Calculated properties

At the r²SCAN, from the optical spectrum level, thorium iron germanide (ThFe2Ge2) (I4/mmm) shows a conduction-electron plasma energy of 2.20 eV.
According to hybrid DFT (HSE06), double perovskite TaScBa2O6 (temperature: 300) has a HSE06 lattice thermal conductivity κ_lat in the c direction at 300 K from the phonon Boltzmann equation of 6.92 W/mK.
At the a model fitted to full electron-phonon transport (PBEsol, on bands fitted to HSE06's, with spin-orbit coupling) level, magnesium gallium tin nitride (MgGa2SnN4) (I-42m) (remark: not converged) shows a maximum p-type power factor (direction-averaged, from a model fitted to full matrix elements) of 33 μW/(cm K²).
At the a fit to the RPA's screening (on r²SCAN's bands) level, SrSiO3 (P-1) shows a screening parameter μ of 1.40 Å⁻¹.
According to r²SCAN+rVV10, Ba2TeBr2 (P-3m1) has a total magnetic moment per atom of 0.00 μB/atom.
At the the Bethe-Salpeter equation for an X-ray absorption spectrum (on r²SCAN's bands) level, potassium zinc beryllium fluoride (KZnBe3F9) (P-6c2) shows a X-ray absorption cross section at the first maximum of the beryllium K edge from the Bethe–Salpeter equation of 9.50 Mb.
At the perturbation theory (r²SCAN) level, Na2UTeO7 (Ama2) shows an ε_inf specified in the AMSET settings of 3.7.
At the DFT (PBEsol) level, barium molybdenum oxide (Ba3Mo2O7) (I4/mmm) shows a theoretical density of 6.96 g/cc, a formation energy with respect to competing phases of 0 meV per atom and a DOS at E_F of 0.40 per eV per atom.
According to DFT (r2SCAN), Al3AgAs2Se2 (P-4m2) has a theoretical smallest direct gap of 1.66 eV.
At the r²SCANh level, CaAg2SiSe4 (I222) shows a volume per atom of 24.5 Å^3/atom.
According to DFT (r2SCAN), lanthanum zinc oxide (La2Zn2O5) (Pnma) has an electronic dielectric permittivity ε_el (r2SCAN meta-GGA) of 4.45.
According to Boltzmann equation in the hybrid HSE06, HgCu2SiTe3Se (Cm) has a coherence (tunnelling) conductivity normalised to total κ_L at 300 K (HSE06 + BTE) of 5.36 %, a κ_ph anisotropy ratio (max/min, 300 K, HSE06-BTE) of 1.18, a lattice thermal conductivity along the least conductive direction at 300 K (BTE, HSE06) of 1.50 W/mK, an average phonon broadening relative to mode frequency at 300 K from the BTE with the HSE06 hybrid functional of 3.32 % and a Tr(κ_ph)/3 at 300 K at the HSE06 level of 1.64 W/mK.